{"compound": "hexagonal BaCdGe", "space_group": "P6_3/mmc", "system": "electron transport", "method": "r2SCAN with spin–orbit coupling", "remark": "The undoped crystal's own electrons and holes change the coefficient by 10 μV/K or more up to 10²⁰ per cm³ at 300 K, up to 10²¹ at 600 K and up to 10²¹ at 900 K, and the second set's often at heavier doping and lower temperature too. Those values hang on the overlap, and on giving electrons and holes the same relaxation time. r2SCAN can close a real gap. HSE06 gives these bands no gap", "Seebeck coefficient at 300 K (doping 1e+18 per cm³) [μV/K]": -8, "Seebeck coefficient at 300 K (doping 1e+19 per cm³) [μV/K]": -9, "Seebeck coefficient at 300 K (doping 1e+20 per cm³) [μV/K]": -17, "Seebeck coefficient at 300 K (doping 1e+21 per cm³) [μV/K]": -40}
{"compound": "SrCdBi2", "space_group": "I4/mmm", "system": "electrons", "method": "HSE06 with spin–orbit coupling", "Seebeck coefficient at 300 K (doping 1e+18 per cm³) [μV/K]": -107, "Seebeck coefficient at 300 K (doping 1e+19 per cm³) [μV/K]": -107, "Seebeck coefficient at 300 K (doping 1e+20 per cm³) [μV/K]": -106, "Seebeck coefficient at 300 K (doping 1e+21 per cm³) [μV/K]": -22}
{"compound": "tetragonal Hf2Pd2AlBi", "space_group": "I-42d", "system": "hole-type charge carriers", "method": "HSE06 with spin–orbit coupling", "Seebeck coefficient at 300 K (doping 1e+18 per cm³) [μV/K]": 603, "Seebeck coefficient at 300 K (doping 1e+19 per cm³) [μV/K]": 406, "Seebeck coefficient at 300 K (doping 1e+20 per cm³) [μV/K]": 216, "Seebeck coefficient at 300 K (doping 1e+21 per cm³) [μV/K]": 64}
{"compound": "tetragonal Ga2GeSe", "space_group": "I-42d", "system": "hole-type charge carriers", "method": "r2SCAN with spin–orbit coupling", "remark": "The undoped crystal's own electrons and holes change the coefficient by 10 μV/K or more up to 10¹⁸ per cm³ at 900 K, and the second set's often at heavier doping and lower temperature too. Those values hang on the gap, and on giving electrons and holes the same relaxation time. r2SCAN usually makes a gap too narrow. HSE06 gives these bands a gap of 1.14 eV", "Seebeck coefficient at 300 K (doping 1e+18 per cm³) [μV/K]": 504, "Seebeck coefficient at 300 K (doping 1e+19 per cm³) [μV/K]": 312, "Seebeck coefficient at 300 K (doping 1e+20 per cm³) [μV/K]": 154, "Seebeck coefficient at 300 K (doping 1e+21 per cm³) [μV/K]": 58}
{"compound": "monoclinic Rb6AlSb3", "space_group": "P2_1/m", "system": "electron transport", "method": "HSE06 with spin–orbit coupling", "Seebeck coefficient at 300 K (doping 1e+18 per cm³) [μV/K]": -304, "Seebeck coefficient at 300 K (doping 1e+19 per cm³) [μV/K]": -130, "Seebeck coefficient at 300 K (doping 1e+20 per cm³) [μV/K]": -42}
{"compound": "cubic Ba2SrSeO6", "space_group": "Fm-3m", "system": "electron transport", "method": "HSE06 with spin–orbit coupling", "Seebeck coefficient at 300 K (doping 1e+18 per cm³) [μV/K]": -399, "Seebeck coefficient at 300 K (doping 1e+19 per cm³) [μV/K]": -209, "Seebeck coefficient at 300 K (doping 1e+20 per cm³) [μV/K]": -69, "Seebeck coefficient at 300 K (doping 1e+21 per cm³) [μV/K]": -44}
{"compound": "ilmenite-type AgSbO3", "system": "electron transport", "method": "r2SCAN with spin–orbit coupling", "remark": "The undoped crystal's own electrons and holes change the coefficient by 10 μV/K or more up to 10¹⁸ per cm³ at 600 K and up to 10¹⁹ at 900 K, and the second set's often at heavier doping and lower temperature too. Those values hang on the gap, and on giving electrons and holes the same relaxation time. r2SCAN usually makes a gap too narrow. HSE06 gives these bands a gap of 1.79 eV", "Seebeck coefficient at 300 K (doping 1e+18 per cm³) [μV/K]": -320, "Seebeck coefficient at 300 K (doping 1e+19 per cm³) [μV/K]": -141, "Seebeck coefficient at 300 K (doping 1e+20 per cm³) [μV/K]": -38}
{"compound": "HgCdTe2", "space_group": "Cm", "system": "holes", "method": "r2SCAN with spin–orbit coupling", "remark": "The undoped crystal's own electrons and holes change the coefficient by 10 μV/K or more up to 10¹⁸ per cm³ at 300 K, up to 10¹⁹ at 600 K and up to 10²⁰ at 900 K, and the second set's often at heavier doping and lower temperature too. Those values, of which some even have their sign reversed, hang on the gap, and on giving electrons and holes the same relaxation time. r2SCAN usually makes a gap too narrow. HSE06 gives these bands a gap of 0.45 eV", "Seebeck coefficient at 300 K (doping 1e+18 per cm³) [μV/K]": 261, "Seebeck coefficient at 300 K (doping 1e+19 per cm³) [μV/K]": 238, "Seebeck coefficient at 300 K (doping 1e+20 per cm³) [μV/K]": 104, "Seebeck coefficient at 300 K (doping 1e+21 per cm³) [μV/K]": 27}